First-principles data

Q: What does rev-vdW-DF2//r2SCAN+rVV10 give for the reaction O-H* + Hf(NEtMe)4 → O-Hf(NEtMe)3* + HNEtMe (Hf(NEtMe)4 = tetrakis(ethylmethylamido)hafnium) at a full inhibitor layer of acetylacetone (enol) (bound by Hacac + OH* → C5H7O2* + H2O; 3.3 per nm²), less one molecule per cell, on amorphous HfO2 surface bearing 6.7 OH groups per nm² (supercell area of 1.19 nm²) (remark: not checked against measurements; crowded by its periodic images; one patch of a glass that a learned potential made)?
A: The activation barrier from the adsorbed state is 1.85 eV.

Task: estimate the rev-vdW-DF2//r2SCAN+rVV10 result for the reaction SiH4(g) + Cl* → H* + SiH3Cl(g) (exchange with a surface group; the two bonds swap partners) at a surface Si atom on Cl-covered Si(001)-2×1, strained by +1.5% in its plane (2.44 nm² cell) (remark: not checked against measurements).
Answer: activation energy from the adsorbed state 1.44 eV, apparent activation energy (TS relative to the separated reactants) 1.31 eV, reverse reaction barrier relative to the adsorbed product state 1.29 eV and ΔE‡_overall, largest rise from any state to a subsequent one, desorption step included 1.44 eV

Task: estimate the RPBE//r2SCAN+rVV10 result for the reaction C5H9O2* → C4H9* + CO2 at a full inhibitor layer of pivalic acid (bound by tBuCOOH → C5H9O2* + ½ H2; 3.8 per nm²) on clean (0001) facet of Ru (supercell area of 1.57 nm²) (remark: r2SCAN+rVV10 missed its lab check on layers' densities and losses; a higher saddle may lie on the way; other bonds change too).
Answer: energy barrier 2.12 eV

Task: estimate the r2SCAN+rVV10 result for the reaction O-H* + HfCpCl3 → O-HfCl3* + CpH (HfCpCl3 = trichloro(cyclopentadienyl)hafnium) on β-Si3N4(0001) surface with OH and NH densities of 6.0 and 6.0 nm⁻², respectively (supercell area of 1.50 nm²) (remark: this method missed its lab check on barriers; includes a surface proton's move; the slab has a lower form).
Answer: activation barrier from the adsorbed state 1.71 eV

Task: estimate the optB88-vdW//r2SCAN+rVV10 result for the reaction Si-H* + BuSH → Si-SBu* + H2 (BuSH = butanethiol) on Si0.5Ge0.5(100)-(2×1), with one H on each dimer atom (1.22 nm² cell) (remark: r2SCAN+rVV10 missed its lab check on barriers; one random arrangement of the alloy).
Answer: activation barrier from the adsorbed state 1.53 eV and apparent barrier (transition state vs. separated reactants) 1.02 eV

Q: What does RPBE//r2SCAN+rVV10 give for the reaction HfCl4 → HfCl3* + Cl* on bare Mo(110) (1.12 nm² cell) (remark: r2SCAN+rVV10 missed its lab check on barriers; an unconfirmed saddle)?
A: The activation barrier from the adsorbed state is 0.07 eV and the apparent barrier (transition state vs. separated reactants) is -0.92 eV.

Q: What does optB88-vdW//r2SCAN+rVV10 give for the reaction C6H6N* + H2O → aniline + OH* at a full inhibitor layer of aniline (bound by aniline + OH* → C6H6N* + H2O; 4.5 per nm²) on amorphous Al2O3 surface bearing 7.2 OH groups per nm² (supercell area of 1.11 nm²) (remark: r2SCAN+rVV10 missed its lab check on layers' densities and losses; a higher saddle may lie on the way; one patch of a glass that a learned potential made; the slab has a lower form)?
A: The activation barrier from the adsorbed state is 1.26 eV and the apparent barrier (transition state vs. separated reactants) is 0.35 eV.

Q: What does r2SCAN+rVV10 give for the reaction GeH4(g) → GeH3* + H* (dissociative adsorption; GeH3 goes to the N atom and H to the Ga atom) at two bonded surface atoms (bare Ga and bare N) on clean GaN(10-10) surface (surface supercell of 1.32 nm²) (remark: this method missed its lab check on barriers)?
A: The activation energy from the adsorbed state is 0.42 eV, the apparent activation energy (TS relative to the separated reactants) is -0.05 eV, the activation energy of the reverse reaction is 1.99 eV and the overall energy barrier (largest rise from any state to a later one) is 0.42 eV.

Task: estimate the HSE06-D3(BJ)//r2SCAN+rVV10 result for the reaction O-H* + SiH3(nBu) → O-SiH2(nBu)* + H2 (SiH3(nBu) = butylsilane) on methylated amorphous SiO2 with 2.8 Si-CH3/nm² and 1.4 OH/nm² (model of SiOCH) (supercell area of 1.45 nm²) (remark: r2SCAN+rVV10 missed its lab check on barriers; one patch of a glass that a learned potential made; the slab may have a lower form).
Answer: activation barrier from the adsorbed state 1.65 eV and apparent barrier (transition state vs. separated reactants) 0.92 eV

Q: What does HSE06-D3(BJ)//r2SCAN+rVV10 give for the reaction SiH2CH3* → SiH* + CH4(g) (elimination from an adsorbed fragment; the group's CH3 leaves with one of its own H atoms) at two bonded surface atoms (Ge-SiH2CH3 and Ge-H) on otherwise H-terminated Ge(110) (surface supercell of 1.36 nm²) (remark: not checked against measurements)?
A: The activation barrier relative to the start of the reaction pathway is 2.81 eV and the reverse reaction barrier relative to the adsorbed product state is 1.15 eV.

Q: What does rev-vdW-DF2//r2SCAN+rVV10 give for the reaction SiH3CH3(g) → SiH2CH3* + H* (dissociative adsorption; SiH2CH3 goes to the C atom and H to the Si atom) at an atom of a step's edge and a top atom bonded to it (bare Si and bare C) on otherwise H-covered 4H-SiC(000-1) with bilayer steps (2.62 nm² cell) (remark: r2SCAN+rVV10 missed its lab check on barriers)?
A: The activation energy from the adsorbed state is 0.26 eV, the apparent activation energy (TS relative to the separated reactants) is -0.20 eV, the activation energy of the reverse reaction is 2.80 eV and the overall energy barrier (largest rise from any state to a later one) is 0.26 eV.

Task: estimate the r2SCAN+rVV10 result for the reaction O-H* + Ru(acac)3 → O-Ru(acac)2* + Hacac (Ru(acac)3 = tris(acetylacetonato)ruthenium) on amorphous WO3 with 4.1 OH per nm² (a model of tungsten's native oxide) (1.46 nm² cell) (remark: this method missed its lab check on barriers; a higher saddle may lie on the way; an unconfirmed saddle; one patch of a glass that a learned potential made).
Answer: activation barrier from the adsorbed state 0.69 eV and apparent barrier (transition state vs. separated reactants) -0.79 eV